First-principles data

With MACE-MPA-0+D3(BJ) (machine-learned potential), we obtain for C8H4N2Se2 (space group P2_1/c) (pressurized to 1 GPa) a cell volume per atom of 13 Å³/atom.
Calculations on Na4SrAs2 (space group R-3m) with GGA-PBEsol yield an enthalpy of formation of -0.6 eV/atom.
With N12, we obtain for Au7Ni3 (space group C2/m) an enthalpy of formation of 0.1 eV/atom.
Calculations on RbAlHf2O6 (space group P4/mmm) with GGA-PBEsol yield a lowest zone-center optical phonon frequency (negative if imaginary) of 75.77 cm-1, an average ε∞ of 4.027, a n∞ (orientational average) of 2.007 and a birefringence (ne − no) of 0.141.